| compound | symmetry | functional | result |
|---|---|---|---|
| Cs4TeSeS4 | Cm, #8 | N12 | CBM effective mass 0.65 m0 |
| WNi2 | P6/mmm | PBEsol | electronic DOS in a window of about ±0.2 eV centered on the Fermi energy 0.784 states/eV per atom; avg. Fermi velocity v_F 4.212 10⁵ m/s; Voigt–Reuss–Hill shear modulus 110.9 GPa; VRH Young's modulus 293.9 GPa; elastic constant C11 464.0 GPa; elastic constant C12 225.9 GPa |